Crystal  System  Theory  Remark  Segregation energy from a substitutional site in bulk CoSi (negative if bound) [eV]
As substituting for Si at the coincidence interface of B20 CoSi(001) with O-terminated α-quartz SiO2(0001)  substituting for Si 1.3 Å from the interface plane, one solute atom per 1.54 nm², matched at 8:7 surface cells, rotated by 0°, SiO2 strained by 2.9% and 1.8%  r2SCAN  not checked against measurements; an idealized interface, with no sites tried inside the SiO2; the partner has distorted; the host has moments that may be an artifact; the interface was relaxed in a higher electronic state  -1.11